Ra(NO3)2 in P-1 was studied in DFT-HSE06, where its calculated electronic band gap equals 5.11 eV.

Zn on Ga's site in defect chalcopyrite HgGa2S4 in I-4 was studied in r²SCAN+rVV10, against HSE06's band edges, where its donor ionisation energy (E_C − E_D) equals 1.96 eV, its dopant acceptor ionization energy E_A − E_V equals 0.74 eV and its deepest defect level measured from the nearest band edge equals 0.74 eV.

Within DFT-r2SCAN, La4GeSe3 in I4/mmm is found to have a bulk modulus B of 68 GPa.

TiTc2Si in Fm-3m was studied in DFT-r2SCAN, where its formation enthalpy equals -0.59 eV per atom.

Within DFT-HSE06, BaSr3Ti2O8 in No. 38 is found to have a calculated lowest direct bandgap of 3.52 eV, a calculated E_g^SOC of 3.51 eV, a volumetric mass density of 5.31 g/cm3 and a decomposition energy (negative if stable) of 22 meV/atom.

OsInGaAl in No. 31 was studied in r²SCAN+rVV10, where its bulk modulus B equals 127 GPa.

Within DFT-r2SCAN, a cadmium germanium nitride(116) slab in No. 122 is found to have a γ_surf of 1.82 J/m2.

Within DFT-r2SCAN, an YIrS3(130) slab in No. 63 is found to have an ionization energy (IE) calculated with a semilocal XC functional of 4.68 eV and a semilocal electron affinity χ = E_vac − E_C of 3.94 eV.

Ti2ReSi in No. 225 was studied in DFT-r2SCAN, where its mean atomic volume equals 14.6 Å³/atom.

La2Bi4Sn6O21 in No. 43 was studied in DFT-r2SCAN, where its formation enthalpy equals -2.03 eV per atom.

Within DFT-r2SCAN, ScGa7N8 in No. 8 is found to have a shear modulus of elasticity of 95 GPa and a Young's modulus (Y) of 244 GPa.

Within DFT-r2SCAN, Cs4KVWO4F8 in Pmm2 is found to have a volumetric mass density of 4.54 g/cm3, a decomposition energy (negative if stable) of 23 meV/atom and a cohesive energy of 4.72 eV per atom.

Within DFT-HSE06, Cd2ZnBeSe4 in No. 82 is found to have a calculated lowest direct bandgap of 2.32 eV and a calculated E_g^SOC of 2.19 eV.

A neutral O vacancy in KIr2O4 in Pmmn was studied in DFT-r2SCAN, where its total magnetic moment difference (cell with one vacancy minus perfect cell) equals -1.85 μB.

La4CuGaAs2F2 in No. 12 was studied in DFT-r2SCAN, where its surface energy γ of the lowest-energy face in its most stable termination equals 0.63 J/m2 and its WF of the most easily formed facet in its most stable termination equals 1.79 eV.

Within r²SCAN+rVV10, a K3SbO(31-1) slab in No. 8 (remark: perhaps lowered by a distortion) is found to have a γ_surf of 0.38 J/m2.

Within DFT-PBEsol, Zr5CSb3 in P63/mcm is found to have a volumetric mass density of 7.95 g/cm3, a decomposition energy (negative if stable) of -23 meV/atom and a density of states at the Fermi level of 0.73 per eV per atom.

ScRe4N3 in P-6m2 was studied in DFT-r2SCAN (remark: the magnetic order is undecided), where its net spin moment equals 0.08 μB/atom.

Within DFT (LDA), CdZn3In2Al2As4S4 in No. 1 is found to have a shallow-donor binding energy in the hydrogenic effective-mass approximation of 11.0 meV, an a_B* of a hydrogen-like donor of 56.9 angstrom and a static dielectric constant for point-charge screening of 11.5.

a PbLu2S4(100) slab in No. 62 was studied in DFT-r2SCAN, where its non-dissociative H2 adsorption energy with the r2SCAN functional equals -0.16 eV.

a Ti2GaSnC(0001) slab in No. 160 was studied in DFT-r2SCAN, where its non-dissociative H2O adsorption energy with the r2SCAN functional equals -0.46 eV.

Within DFT-r2SCAN, Zr11NbSn6 in No. 162 (remark: the magnetic order is undecided) is found to have a maximum local magnetic moment of 0.19 μB, a magnetic polarization J of 0.01 T, an unsigned degree of spin polarisation at E_F of 16 % and an energy by which FM order is favored over the best competing order of 4 meV per magnetic atom.

MoPo2 in No. 194 was studied in the single-layer tool (HSE06, on r²SCAN+rVV10's structure), where its HSE06 energy gap of a single layer in vacuum equals 1.36 eV.

a MgCdS2(102) slab in No. 122 was studied in r²SCAN+rVV10, where its ionization potential equals 6.57 eV.

manganese arsenide in No. 216 was studied in DFT-r2SCAN, where its shear modulus of elasticity equals 4 GPa and its Young's modulus (Y) equals 11 GPa.

Within the study of adsorption in HSE06+D4 (starting from r²SCAN's structures), a CaAgTlIn(001) slab in No. 51 is found to have an adsorption energy of hydrogen from HSE06 with the D4 dispersion correction of 0.23 eV, a CO adsorption energy (HSE06+D4) of -0.65 eV and a HSE06-D4 adsorption energy of H relative to that of CO of 0.88 eV.

Y12Hf15N28 in No. 160 was studied in DFT-r2SCAN, where its elongation of the equilibrium crystal shape equals 1.01, its ECS flatness equals 1, its area fraction of the dominant facet family in the Wulff shape equals 97 %, its mean specific surface energy of the Wulff polyhedron equals 1.39 J/m2, its energy of formation of a 5 nm nanocrystal equals -1.780 eV per atom and its sphericity of the Wulff shape equals 0.81.

Within r²SCAN+rVV10, Hg2GeTe2Se2 in C2 is found to have a calculated electronic band gap of 0.34 eV.

cesium chromate in No. 12 was studied in r²SCAN+U, where its volumetric mass density equals 4.20 g/cm3 and its decomposition energy (negative if stable) equals 26 meV/atom. Experiment gives Cs2CrO4 (Pnma) a density of 4.24 g/cm³.

YBi11W4Te4O42 in No. 1 was studied in r²SCAN+U, where its mean atomic volume equals 13.3 Å³/atom.

LaY3Hf2Ta2N10 in No. 38 was studied in DFT-r2SCAN, where its volumetric mass density equals 8.89 g/cm3, its decomposition energy (negative if stable) equals 29 meV/atom and its cohesive energy equals 6.87 eV per atom.

MgNi in No. 129 was studied in DFT-r2SCAN, where its formation enthalpy equals 0.02 eV per atom.